First-principles data

monoclinic O<sub>2</sub>Zr (P2<sub>1</sub>/c), Mg<sub>Zr</sub>-F<sub>O</sub> complex, charge 0, spin 1/2, on the O site with 3 Zr at a mean 2.09 Å, about C1 symmetry, nucleus: Zr with 7 O at 2.05 to 2.25 Å, 2.25 Å from the atom with the most spin by HSE06 (remark: this charge is never the stable one; the isotropic part is numerically unsure by about 3 MHz; the isotropic part lacks core polarization) → isotropic ⁹¹Zr HFCC 9.63 MHz